Computed values

formula; symmetry; functional; result
CO₂TeF₆(201) slab; P-1, triclinic; r2SCAN+rVV10; γ_surf 0.10 J m-2
Hf₂ScLi₄N₅; P2₁/c, monoclinic; r²SCAN; "density 6.82 g/cm^3; formation energy ΔE_cp relative to the most competing phases 2 meV per atom; energy of cohesion 5.41 eV/atom"
BaLaFeTiO6; Pma2; HSE; magnetization M 0.00 μ_B/atom
LaZnPO; P4/nmm; r²SCAN; bulk modulus 80 GPa